Task: estimate the PBEsol on HSE06 geometries result for the molybdenum–nitrogen complex (MoIn–NO) in bixbyite indium oxide (No. 206) (q = +1, S = 1/2, 6-fold coordinated In site with a mean O–In distance of 2.19 Å, approximate C1 symmetry) (remark: not a gapped ground state in this method).
Answer: N↑ − N↓ summed over all In atoms 0.13 electrons, N↑ − N↓ summed over all Mo atoms 0.61 electrons, N↑ − N↓ summed over all N atoms -0.03 electrons and N↑ − N↓ summed over all O atoms 0.29 electrons